First-principles data

- gas-phase ion-pair formation e⁻ + Al(NMe3) → Al⁻ + NMe3⁺ + e⁻: r2SCAN-D4//ωB97X-D3(BJ) (remark: not checked against measurements) thermochemical threshold energy at 0 K 7.57 eV